First-principles data

[r2SCAN+rVV10] single copper adatom on Al(111) whose surface layer is a quarter In (remark: the adatom is metastable, as it's lower once it enters or rearranges the surface; the added element's arrangement is assumed): energy change on exchange with a surface atom = -0.724 eV
[r2SCAN+rVV10] Si0.5Ge0.5(100)-(2×1), with one Cl on each dimer atom, etch step (*Si)SiCl3 → *SiCl + SiCl2(g) (SiCl2 leaving; once the site has reacted with 2 HCl), at the Si that starts bonded to Cl at 2.04, Cl at 2.04, Cl at 2.04 and Si at 2.38 Å, whose 2.04 Å bond breaks, whose 2.38 Å bond breaks, 1.22 nm² cell (remark: includes the strain of a crowded layer; one random arrangement of the alloy; so low a frequency is only rough): lower bound on the transition state's imaginary frequency = 81 cm-1
[harmonic transition-state theory on rev-vdW-DF2] dissociation of adsorbed CH3CNCH3 into adsorbed CH3CNCH2 and H on Ni/Si-terminated NiSi(010) (b < a < c setting) (remark: this method missed its lab check on barriers): log10 of the forward rate constant in s⁻¹ (200 °C) = 4.2, log10 of the forward rate constant in s⁻¹ (300 °C) = 5.5, log10 of the forward rate constant in s⁻¹ (400 °C) = 6.5, log10 of the backward rate constant in s⁻¹ (300 °C, per site at unit coverages) = 6.9
[PBEsol] α-cristobalite SiO2(101) slab bearing 4.9 single silanols (≡Si-OH) per square nanometer of surface, band of the bend of OH bonded to Si (mixed with the Si-O stretch of OH bonded to Si; the lower in wavenumber of 2 such; 3 modes per cell) at the reacting site after the step O-H* + Hf(OMe)4 → O-Hf(OMe)3* + MeOH, slab model with a cell area of 1.6 nm² (remark: not checked against measurements; the product may have lower forms; rough, from few k-points): infrared intensity (per cell, summed over both in-plane directions) = 310 km/mol
[harmonic transition-state theory on r2SCAN+rVV10//rev-vdW-DF2] N2H4* → NH2NH* + H* step on the (0001) facet of Ru precovered with 1.3 COD per nm², 1.59 nm² cell, cod: 1,5-cyclooctadiene (remark: the same calculation in rev-vdW-DF2 missed its lab check on clean surfaces' barriers): log10 of the forward rate constant in s⁻¹ (200 °C) = 6.7, log10 of the forward rate constant in s⁻¹ (300 °C) = 7.9, log10 of the forward rate constant in s⁻¹ (400 °C) = 8.7, log10 of the backward rate constant in s⁻¹ (300 °C, per site at unit coverages) = -0.8
[optB88-vdW//rev-vdW-DF2] reaction Cu(hfac)(cod)* → Cu(cod)* + hfac* on Al-terminated θ-CuAl2(001) precovered with 1.6 CH3CH(CH2)CH3 per nm², 1.83 nm² cell, cod: 1,5-cyclooctadiene, hfac: hexafluoroacetylacetonate (remark: the same calculation in rev-vdW-DF2 missed its lab check on clean surfaces' barriers; the surface itself rearranges; an adsorbed state may be short-lived; it may split as it lands; the layer has a lower arrangement that the search missed; the layer rearranges into a lower form than its reference; no saddle was found on the path): energy of the proposed path's top above the adsorbed reactant = 0.00 eV
[G0W0@ωB97X-D3(BJ)//ωB97X-D3(BJ)] gaseous PbH2, name: lead dihydride: binding energy of occupied level 1 (counted from the highest, with levels of like energy grouped) = 9.0 eV
[r2SCAN+rVV10] unsupported (101) nanosheet comprising 6 cationic layers of t-ZrO2 (P42/nmc), indexed on a 3.6 × 3.6 × 5.2 Å cell, with 2 H2O taken up on each face, doped with 1 La for Zr and 1 interstitial H per 45 Å² cell, dopants in the second cation layer (remark: not checked against measurements): mean effective coordination number of La = 7.7, mean bond length of La = 2.442 Å, mean Bader charge of La = 2.17 e, shortest distance from La to H = 3.37 Å, mean change in the bond vectors far from the dopants = 0.01 Å
[PBEsol on HSE06 geometries] rutile (titanium(IV) oxide), Ag_Ti, charge 0, spin 1/2, about D2h symmetry, nucleus: O with 2 Ti at 1.89 to 1.90 Å and 1 Ag at 2.09 Å, 2.09 Å from the atom with the most spin, mean of 2 alike (remark: this charge is never the stable one): isotropic ¹⁷O hyperfine coupling a = -70.5 MHz, axial ¹⁷O hyperfine coupling b (A∥ = a + 2b) = -22.8 MHz, quadrupole coupling eQVzz/h of ¹⁷O = -4.77 MHz, net spin on the atom (in its Voronoi cell) = 0.155 electrons
[rev-vdW-DF2] CNH* → NH* + C* over the Si-terminated HfSi(210) surface, axes b < c < a (remark: not checked against measurements; the surface itself rearranges): reaction energy (each species adsorbed separately) = -0.61 eV
[LAK ΔSCF on r2SCAN geometries] In-Zn-O in the amorphous phase (In:Zn at. ratio 1:3), Zn atom (with a share of the trapped electrons; neighbours O at 2.01, 2.02 and 2.05 Å; nearest metal In at 2.70 Å; 1.18 Å from the defect) at an O vacancy (charge 0; the missing O was bonded to 2 In and 1 Zn; nearest metals Zn at 1.2 Å, In at 1.9 Å, In at 2.1 Å, Zn at 3.2 Å and Zn at 3.4 Å) (remark: not checked against measurements; a learned potential made the glass): core-level Zn 2p binding-energy shift (relative to its element's mean in the defect-free film) = 0.52 eV
[HSE06] amorphous Al2O3 on amorphous InGa3Zn2O8, O atom (bonded to 3 Al at 1.80 to 2.06 Å; 5.1 Å from the defect's centre; 3.2 Å into the amorphous Al2O3 from the interface) at an O vacancy (charge 0; 1.2 Å into the amorphous Al2O3 from the interface) in a stack (remark: one small model of the interface; includes a wider rearrangement of the stack; atoms move off their sites): intrinsic-atomic-orbital (IAO) charge of O (ground state) = -0.89 e